We ran r2SCAN on Na2O2 [P-62m] and found that its 298 K rms displacement ⟨u_c²⟩^(1/2) of sodium atoms is 0.103 Å, its rms vibrational amplitude of sodium in a direction perpendicular to c at 298 K is 0.102 Å, its 298 K rms displacement ⟨u_c²⟩^(1/2) of oxygen atoms is 0.092 Å and its rms vibrational amplitude of oxygen in a direction perpendicular to c at 298 K is 0.102 Å.

When Zn2SnGeN4 [#31] is calculated with r²SCAN + SOC (remark: The undoped crystal's own electrons and holes change the coefficient by 10 μV/K or more up to 10¹⁸ per cm³ at 900 K, and the second set's often at heavier doping and lower temperature too. Those values hang on the gap, and on giving electrons and holes the same relaxation time. r2SCAN usually makes a gap too narrow. HSE06 gives these bands a gap of 1.94 eV), the intrinsic a-axis thermopower at 600 K is -475 μV K⁻¹, the intrinsic a-axis thermopower at 900 K is -337 μV K⁻¹, the undoped b-axis Seebeck coefficient at 600 K is -794 μV K⁻¹, the undoped b-axis Seebeck coefficient at 900 K is -525 μV K⁻¹, the thermoelectric power of the undoped crystal parallel to the c axis at 600 K is -799 μV K⁻¹ and the thermoelectric power of the undoped crystal parallel to the c axis at 900 K is -529 μV K⁻¹.

When BaLu2O4 [#62] (at a temperature of 300 K) is calculated with r2SCAN, the percentage ratio of third-order to harmonic forces under classical thermal sampling is 15, the percent 4-phonon contribution to τ⁻¹ of heat-carrying phonons is 4 and the tunnelling contribution as a percentage of thermal conductivity is 6.

When Ba3SrN2F2 [#8] is calculated with r2SCAN (remark: signs depend on the cell's orientation), the d11 coefficient is 10.1 pC/N, the d12 coefficient is -0.8 pC/N, the d13 coefficient is -6.0 pC/N, the d15 coefficient is -11.4 pC/N, the d24 coefficient is -8.2 pC/N and the d26 coefficient is 37.5 pC/N.

We ran r²SCAN + SOC on n-type carriers in LaTeCl [#129] (remark: The undoped crystal's own electrons and holes change the coefficient by 10 μV/K or more up to 10¹⁸ per cm³ at 900 K, and the second set's often at heavier doping and lower temperature too. Those values hang on the gap, and on giving electrons and holes the same relaxation time. r2SCAN usually makes a gap too narrow. HSE06 gives these bands a gap of 0.89 eV) and found that its Seebeck coefficient at 600 K and a carrier concentration of 1e+18 cm⁻³ is -484 μV K⁻¹, its Seebeck coefficient at 600 K and a carrier concentration of 1e+19 cm⁻³ is -291 μV K⁻¹ and its Seebeck coefficient at 600 K and a carrier concentration of 1e+20 cm⁻³ is -118 μV K⁻¹.

We ran r2SCAN on CaCuTi(PO4)3 [#161] (remark: has imaginary modes; without LO-TO splitting) and found that its highest optical phonon frequency at Γ is 1187 1/cm.

When CuNiAuO4 [Imma] (at 300 K) is calculated with r²SCAN+U, the frequency below which phonons contribute 50% of κL is 52 1/cm and the frequency below which phonons contribute 90% of κL is 133 1/cm.

We ran r²SCAN + SOC on holes in AgCuInGaTe4 [I-4] (remark: The undoped crystal's own electrons and holes change the coefficient by 10 μV/K or more up to 10¹⁸ per cm³ at 600 K and up to 10¹⁹ at 900 K, and the second set's often at heavier doping and lower temperature too. Those values, of which some even have their sign reversed, hang on the gap, and on giving electrons and holes the same relaxation time. r2SCAN usually makes a gap too narrow. HSE06 gives these bands a gap of 0.90 eV) and found that its highest power factor normalised by the relaxation time at 600 K with a Seebeck coefficient of magnitude no less than 100 microvolts per K is 16 ×10¹⁰ W/(m K² s).

When HfNi3 [R-3m] is calculated with r²SCAN + SOC (remark: The undoped crystal's own electrons and holes change the coefficient by 10 μV/K or more up to 10²¹ per cm³ at 300 K, up to 10²¹ at 600 K and up to 10²¹ at 900 K, and the second set's often at heavier doping and lower temperature too. Those values, of which some even have their sign reversed, hang on the overlap, and on giving electrons and holes the same relaxation time. HSE06 gives these bands no gap), the thermopower of the undoped material at 300 K assuming DOS-proportional scattering is 85 μV K⁻¹, the thermopower of the undoped material at 600 K assuming DOS-proportional scattering is 92 μV K⁻¹ and the thermopower of the undoped material at 900 K assuming DOS-proportional scattering is 73 μV K⁻¹.

We ran r²SCAN+U on LaMnTeO6 [C2/c] and found that its first-neighbor distance r(Te–O) is 1.89 Å, its first-neighbor distance r(Mn–O) is 1.93 Å and its first-neighbor distance r(La–O) is 2.42 Å.

When BaAs2O6 [#193] (at a temperature of 600 K) is calculated with r2SCAN, the median velocity of phonons carrying heat along the worst-conducting direction is 2.2 km s⁻¹ and the κ-weighted median phonon lifetime for transport along the least conductive direction is 9.0 ps.

When MnSiO3 clinopyroxene (at a temperature of 300 K) is calculated with r²SCAN+U, the median free path ℓ of the phonons that carry heat is 20 nm, the median vg of heat-carrying phonons is 3.2 km s⁻¹ and the median phonon lifetime (heat-carrying modes) is 5.6 ps.

When In2BiTe [#166] is calculated with PBEsol + SOC, the electrical resistivity along the a axis at 300 K is 33 μΩ·cm and the ρ (I ∥ c) at 300 K is 26 μΩ·cm.

We ran HSE06 on spiroffite (Mn2Te3O8) and found that its optical permittivity ε_opt is 3.75, its index of refraction (n) is 1.94, its Δn is 0.210, its reflectance R (hν < Eg) is 0.102 and its electronic polarizability αe is 23.6 Å³ per formula unit.

We ran r2SCAN on MnCrVSe4 [#8] (at a temperature of 600 K) and found that its frequency below which phonons contribute 50% of κL is 55 1/cm and its frequency below which phonons contribute 90% of κL is 118 1/cm.

When BaMg2Al2N4 [Cm] is calculated with r2SCAN, the mean polar LO phonon energy is 62 meV.

We ran r²SCAN+rVV10 and HSE06 on K2MnP2S6 [#14] and found that its highest infrared-active longitudinal optical mode frequency is 643 1/cm.

When holes in Ba4BiAsO [I4mm] is calculated with HSE06 + SOC, the Seebeck coefficient at 900 K and a carrier concentration of 1e+18 cm⁻³ is 375 μV K⁻¹, the Seebeck coefficient at 900 K and a carrier concentration of 1e+19 cm⁻³ is 325 μV K⁻¹, the Seebeck coefficient at 900 K and a carrier concentration of 1e+20 cm⁻³ is 152 μV K⁻¹ and the Seebeck coefficient at 900 K and a carrier concentration of 1e+21 cm⁻³ is 60 μV K⁻¹.

We ran r2SCAN on Na4Al3Ge3O12Cl sodalite and found that its Na phonon band center is 184 1/cm, its Al phonon band center is 488 1/cm, its Ge phonon band center is 306 1/cm, its O phonon band center is 486 1/cm and its Cl phonon band center is 125 1/cm.

When n-type carriers in ZnGaAlSe4 [#82] is calculated with HSE06 + SOC, the Seebeck coefficient at 300 K and a carrier concentration of 1e+18 cm⁻³ is -285 μV K⁻¹, the Seebeck coefficient at 300 K and a carrier concentration of 1e+19 cm⁻³ is -115 μV K⁻¹ and the Seebeck coefficient at 300 K and a carrier concentration of 1e+20 cm⁻³ is -47 μV K⁻¹.

We ran r²SCAN + SOC on AgAuF4 [#140] (remark: The undoped crystal's own electrons and holes change the coefficient by 10 μV/K or more up to 10¹⁹ per cm³ at 900 K, and the second set's often at heavier doping and lower temperature too. Those values hang on the gap, and on giving electrons and holes the same relaxation time. r2SCAN usually makes a gap too narrow. HSE06 gives these bands a gap of 2.66 eV; The holes are so heavy that they may hop rather than move in bands, which the calculation assumes) and found that its Seebeck coefficient S of the undoped material at 600 K is -643 μV K⁻¹ and its Seebeck coefficient S of the undoped material at 900 K is -456 μV K⁻¹.

We ran r²SCAN + SOC on hole transport in Li4(BH4)(NH2)3 [#199] (remark: The holes are so heavy that they may hop rather than move in bands, which the calculation assumes) and found that its Seebeck coefficient at 300 K and a carrier concentration of 1e+18 cm⁻³ is 756 μV K⁻¹, its Seebeck coefficient at 300 K and a carrier concentration of 1e+19 cm⁻³ is 557 μV K⁻¹, its Seebeck coefficient at 300 K and a carrier concentration of 1e+20 cm⁻³ is 359 μV K⁻¹ and its Seebeck coefficient at 300 K and a carrier concentration of 1e+21 cm⁻³ is 165 μV K⁻¹.

We ran r2SCAN on fergusonite LuTaO4 [#15] (at a temperature of 600 K) and found that its median free path ℓ of the phonons that carry heat is 8.3 nm, its median vg of heat-carrying phonons is 2.6 km s⁻¹ and its median phonon lifetime (heat-carrying modes) is 3.0 ps.

When 1T-TiS2 [P-3m1] is calculated with r²SCAN+rVV10, the average linear thermal expansion coefficient at 100 K is 14.9 ×10⁻⁶ K⁻¹, the average linear thermal expansion coefficient at 200 K is 19.4 ×10⁻⁶ K⁻¹, the average linear thermal expansion coefficient at 300 K is 21.0 ×10⁻⁶ K⁻¹, the average linear thermal expansion coefficient at 400 K is 21.0 ×10⁻⁶ K⁻¹ and the average linear thermal expansion coefficient at 500 K is 21.0 ×10⁻⁶ K⁻¹. In the lab, TiS2 (P-3m1) shows a linear thermal expansion coefficient of 9.6 10⁻⁶/K (C6 (CdI2 type), along a, 298 K, near-stoichiometric, slightly Ti-rich).